r²SCAN predicts that Zn₂MgAs₂ in P3̄m1, trigonal has a one-dimensional r.m.s. amplitude of vibration of magnesium atoms at 0 K of 0.069 Å, a one-dimensional r.m.s. amplitude of vibration of zinc atoms at 0 K of 0.050 Å and a one-dimensional r.m.s. amplitude of vibration of arsenic atoms at 0 K of 0.043 Å.
r2SCAN+rVV10 gives UY₂Sr₃P₆ in C2/m, monoclinic a one-dimensional r.m.s. amplitude of vibration of strontium atoms at 0 K of 0.041 Å, a one-dimensional r.m.s. amplitude of vibration of yttrium atoms at 0 K of 0.038 Å, a one-dimensional r.m.s. amplitude of vibration of uranium atoms at 0 K of 0.027 Å and a one-dimensional r.m.s. amplitude of vibration of phosphorus atoms at 0 K of 0.050 Å.
r²SCAN predicts that NiC₂N₄H₂ (nickel hydrogencyanamide) in Pnnm, orthorhombic has a one-dimensional r.m.s. amplitude of vibration of nickel atoms at 0 K of 0.044 Å, a one-dimensional r.m.s. amplitude of vibration of carbon atoms at 0 K of 0.061 Å, a one-dimensional r.m.s. amplitude of vibration of nitrogen atoms at 0 K of 0.065 Å and a one-dimensional r.m.s. amplitude of vibration of hydrogen atoms at 0 K of 0.135 Å.
r²SCAN gives Hf₂MgO₅ in Cmcm, orthorhombic a one-dimensional r.m.s. amplitude of vibration of magnesium atoms at 0 K of 0.051 Å, a one-dimensional r.m.s. amplitude of vibration of hafnium atoms at 0 K of 0.027 Å and a one-dimensional r.m.s. amplitude of vibration of oxygen atoms at 0 K of 0.055 Å.
r²SCAN gives MnGa2S4 in P-42m a one-dimensional r.m.s. amplitude of vibration of manganese atoms at 0 K of 0.050 Å, a one-dimensional r.m.s. amplitude of vibration of gallium atoms at 0 K of 0.044 Å and a one-dimensional r.m.s. amplitude of vibration of sulfur atoms at 0 K of 0.052 Å.
r2SCAN+rVV10 predicts that Ba2MgP2 in Cmc21 has a one-dimensional r.m.s. amplitude of vibration of barium atoms at 0 K of 0.040 Å, a one-dimensional r.m.s. amplitude of vibration of magnesium atoms at 0 K of 0.060 Å and a one-dimensional r.m.s. amplitude of vibration of phosphorus atoms at 0 K of 0.054 Å.
r2SCAN+rVV10 predicts that AgBaSb in P6₃/mmc, hexagonal has a one-dimensional r.m.s. amplitude of vibration of barium atoms at 0 K of 0.041 Å, a one-dimensional r.m.s. amplitude of vibration of silver atoms at 0 K of 0.045 Å and a one-dimensional r.m.s. amplitude of vibration of antimony atoms at 0 K of 0.040 Å.
r²SCAN predicts that Zr8C4O in P-4m2 has a one-dimensional r.m.s. amplitude of vibration of zirconium atoms at 0 K of 0.034 Å, a one-dimensional r.m.s. amplitude of vibration of carbon atoms at 0 K of 0.054 Å and a one-dimensional r.m.s. amplitude of vibration of oxygen atoms at 0 K of 0.057 Å.
r²SCAN predicts that YPtIn in P-62m has a one-dimensional r.m.s. amplitude of vibration of yttrium atoms at 0 K of 0.040 Å, a one-dimensional r.m.s. amplitude of vibration of platinum atoms at 0 K of 0.033 Å and a one-dimensional r.m.s. amplitude of vibration of indium atoms at 0 K of 0.037 Å.
r²SCAN gives ScVO₄ (scandium vanadate) in Cmcm, orthorhombic a one-dimensional r.m.s. amplitude of vibration of scandium atoms at 0 K of 0.044 Å, a one-dimensional r.m.s. amplitude of vibration of vanadium atoms at 0 K of 0.038 Å and a one-dimensional r.m.s. amplitude of vibration of oxygen atoms at 0 K of 0.059 Å.
r2SCAN+rVV10 predicts that AgTlTe in Pnma, orthorhombic has a one-dimensional r.m.s. amplitude of vibration of thallium atoms at 0 K of 0.048 Å, a one-dimensional r.m.s. amplitude of vibration of silver atoms at 0 K of 0.056 Å and a one-dimensional r.m.s. amplitude of vibration of tellurium atoms at 0 K of 0.044 Å.
r²SCAN predicts that HgCu₂O₄ in I4₁/amd, tetragonal has a one-dimensional r.m.s. amplitude of vibration of copper atoms at 0 K of 0.042 Å, a one-dimensional r.m.s. amplitude of vibration of mercury atoms at 0 K of 0.043 Å and a one-dimensional r.m.s. amplitude of vibration of oxygen atoms at 0 K of 0.058 Å.
r²SCAN predicts that SrGe2P2 in P42mc has a one-dimensional r.m.s. amplitude of vibration of strontium atoms at 0 K of 0.050 Å, a one-dimensional r.m.s. amplitude of vibration of germanium atoms at 0 K of 0.041 Å and a one-dimensional r.m.s. amplitude of vibration of phosphorus atoms at 0 K of 0.054 Å.
r2SCAN+rVV10 gives SnCuLa₃Se₇ in P6₃, hexagonal a one-dimensional r.m.s. amplitude of vibration of lanthanum atoms at 0 K of 0.038 Å, a one-dimensional r.m.s. amplitude of vibration of copper atoms at 0 K of 0.053 Å, a one-dimensional r.m.s. amplitude of vibration of tin atoms at 0 K of 0.038 Å and a one-dimensional r.m.s. amplitude of vibration of selenium atoms at 0 K of 0.044 Å.
r2SCAN+rVV10 predicts that InSb (indium antimonide) has a one-dimensional r.m.s. amplitude of vibration of indium atoms at 0 K of 0.044 Å and a one-dimensional r.m.s. amplitude of vibration of antimony atoms at 0 K of 0.041 Å.
r²SCAN predicts that Na₂HPO₃ (sodium phosphite) in P2₁/c, monoclinic has a one-dimensional r.m.s. amplitude of vibration of sodium atoms at 0 K of 0.068 Å, a one-dimensional r.m.s. amplitude of vibration of hydrogen atoms at 0 K of 0.132 Å, a one-dimensional r.m.s. amplitude of vibration of phosphorus atoms at 0 K of 0.048 Å and a one-dimensional r.m.s. amplitude of vibration of oxygen atoms at 0 K of 0.067 Å.
r2SCAN+rVV10 predicts that Sc2TeSe2 in Immm has a one-dimensional r.m.s. amplitude of vibration of scandium atoms at 0 K of 0.049 Å, a one-dimensional r.m.s. amplitude of vibration of tellurium atoms at 0 K of 0.045 Å and a one-dimensional r.m.s. amplitude of vibration of selenium atoms at 0 K of 0.042 Å.
r²SCAN predicts that Mg2GaSbO6 in R3 has a one-dimensional r.m.s. amplitude of vibration of magnesium atoms at 0 K of 0.048 Å, a one-dimensional r.m.s. amplitude of vibration of gallium atoms at 0 K of 0.036 Å, a one-dimensional r.m.s. amplitude of vibration of antimony atoms at 0 K of 0.028 Å and a one-dimensional r.m.s. amplitude of vibration of oxygen atoms at 0 K of 0.051 Å.
r2SCAN+rVV10 predicts that NbS₄ in C2/c, monoclinic has a one-dimensional r.m.s. amplitude of vibration of niobium atoms at 0 K of 0.038 Å and a one-dimensional r.m.s. amplitude of vibration of sulfur atoms at 0 K of 0.056 Å.
r²SCAN predicts that Ta₃B₂ in P4/mbm, tetragonal has a one-dimensional r.m.s. amplitude of vibration of tantalum atoms at 0 K of 0.024 Å and a one-dimensional r.m.s. amplitude of vibration of boron atoms at 0 K of 0.055 Å.
r²SCAN predicts that ScAsO₃ in R3m, rhombohedral has a one-dimensional r.m.s. amplitude of vibration of scandium atoms at 0 K of 0.042 Å, a one-dimensional r.m.s. amplitude of vibration of arsenic atoms at 0 K of 0.041 Å and a one-dimensional r.m.s. amplitude of vibration of oxygen atoms at 0 K of 0.060 Å.
r2SCAN+rVV10 gives InTe (indium monotelluride) in R3̄m, rhombohedral a one-dimensional r.m.s. amplitude of vibration of indium atoms at 0 K of 0.046 Å and a one-dimensional r.m.s. amplitude of vibration of tellurium atoms at 0 K of 0.044 Å.
r2SCAN+rVV10 predicts that ThBaCs₂S₄ in P2/m, monoclinic has a one-dimensional r.m.s. amplitude of vibration of cesium atoms at 0 K of 0.050 Å, a one-dimensional r.m.s. amplitude of vibration of barium atoms at 0 K of 0.040 Å, a one-dimensional r.m.s. amplitude of vibration of thorium atoms at 0 K of 0.031 Å and a one-dimensional r.m.s. amplitude of vibration of sulfur atoms at 0 K of 0.055 Å.
r²SCAN predicts that PdGa5 in I4/mcm has a one-dimensional r.m.s. amplitude of vibration of palladium atoms at 0 K of 0.038 Å and a one-dimensional r.m.s. amplitude of vibration of gallium atoms at 0 K of 0.050 Å.
r2SCAN+rVV10 predicts that Bi₄Au₃Sm₃ in I4̄3d, cubic has a one-dimensional r.m.s. amplitude of vibration of samarium atoms at 0 K of 0.037 Å, a one-dimensional r.m.s. amplitude of vibration of gold atoms at 0 K of 0.035 Å and a one-dimensional r.m.s. amplitude of vibration of bismuth atoms at 0 K of 0.033 Å.
r²SCAN predicts that Ba₅B₄O₁₀F₂ in C2/c, monoclinic has a one-dimensional r.m.s. amplitude of vibration of barium atoms at 0 K of 0.039 Å, a one-dimensional r.m.s. amplitude of vibration of boron atoms at 0 K of 0.056 Å, a one-dimensional r.m.s. amplitude of vibration of oxygen atoms at 0 K of 0.067 Å and a one-dimensional r.m.s. amplitude of vibration of fluorine atoms at 0 K of 0.070 Å.
r²SCAN predicts that SnS₂ (tin disulfide) in Fd3̄m, cubic has a one-dimensional r.m.s. amplitude of vibration of tin atoms at 0 K of 0.038 Å and a one-dimensional r.m.s. amplitude of vibration of sulfur atoms at 0 K of 0.051 Å.
r²SCAN predicts that TaON in C2/m has a one-dimensional r.m.s. amplitude of vibration of tantalum atoms at 0 K of 0.027 Å, a one-dimensional r.m.s. amplitude of vibration of oxygen atoms at 0 K of 0.059 Å and a one-dimensional r.m.s. amplitude of vibration of nitrogen atoms at 0 K of 0.053 Å.
r²SCAN gives In₇Pd₃ in Im3̄m, cubic a one-dimensional r.m.s. amplitude of vibration of palladium atoms at 0 K of 0.038 Å and a one-dimensional r.m.s. amplitude of vibration of indium atoms at 0 K of 0.042 Å.
r²SCAN gives Fe₂W in P6₃/mmc, hexagonal a one-dimensional r.m.s. amplitude of vibration of tungsten atoms at 0 K of 0.029 Å and a one-dimensional r.m.s. amplitude of vibration of iron atoms at 0 K of 0.037 Å.
r²SCAN gives Li₂WO₆Te in P2₁/c, monoclinic a one-dimensional r.m.s. amplitude of vibration of lithium atoms at 0 K of 0.088 Å, a one-dimensional r.m.s. amplitude of vibration of tungsten atoms at 0 K of 0.030 Å, a one-dimensional r.m.s. amplitude of vibration of tellurium atoms at 0 K of 0.034 Å and a one-dimensional r.m.s. amplitude of vibration of oxygen atoms at 0 K of 0.060 Å.
r2SCAN+rVV10 gives CuZn2GaTe4 in I-42m a one-dimensional r.m.s. amplitude of vibration of copper atoms at 0 K of 0.052 Å, a one-dimensional r.m.s. amplitude of vibration of zinc atoms at 0 K of 0.049 Å, a one-dimensional r.m.s. amplitude of vibration of gallium atoms at 0 K of 0.045 Å and a one-dimensional r.m.s. amplitude of vibration of tellurium atoms at 0 K of 0.039 Å.